compound  case  functional  remark  result
Si(111) surface with each topmost Si atom capped by a single CH3  etch step (*Si)3Si(CH3) + HF(g) + HF(g) → (*Si)2SiF(CH3) + *SiH + HF(g) (HF breaking the Si-Si back bond, with a second HF as the proton's relay), A_cell = 1.15 nm²  r²SCAN+rVV10  -  Δμ per cell along the outward normal (final minus initial surface, any gaseous product removed) -0.07 e Å
hydroxylated (101) face of α-cristobalite (SiO2) bearing 4.9 Q³ silanols per nm²  etch step (*O)3Sn(OH) + HCl(g) → (*O)3SnCl + H2O(g) (HCl replacing OH; Sn in place of the reacting Si atom), A_cell = 1.63 nm²  r²SCAN+rVV10  the saddle covers only a later part of the step  change in outward dipole moment per cell from the initial surface to the transition state 0.13 e Å